First-principles data

With r2SCAN, we obtain for Mg2FeNb2O8 (C2/c, No. 15) a calculated density of 4.82 g/cc, an energy relative to competing phases of 46 meV/atom and a crystal binding energy relative to isolated atoms of 6.07 eV/atom. Calculations on a ThIr3Si2(20-21) slab (P6/mmm, No. 191) with r2SCAN+rVV10 yield a surface energy γ of 2.0 J m⁻². With r2SCAN+D4, we obtain for PrUTe6 (Amm2, No. 38) (remark: 4f moments left out; the magnetic order is undecided) a largest local moment of 2.61 Bohr magnetons, a μ_0M_s of 0.13 T, an absolute DOS spin polarization at E_F of 68 % and an energy by which FM order is favored over the best competing order of 0.0 meV per magnetic atom. Calculations on the (211) surface of BaZn (Pm-3m) with r2SCAN yield a vacuum work function of 2.3 eV.